Computed values

compound & symmetry & system & method & remark & result \\
\hline
Mn2Fe3Ni5 & P2/m & -3% (001) biaxial strain & MEAM (force field) & doubtful: it relaxed to a cell whose proportions differ from the given one's by over 8% & energy relative to the unstrained cell 20.21 meV/atom; mean in-plane stress, positive in tension -9.618 GPa \\
K4CdP2 & R-3m & uniaxial [0001] strain of +3%, laterally clamped & GLLB-SC & - & calculated smallest direct gap 3.016 eV \\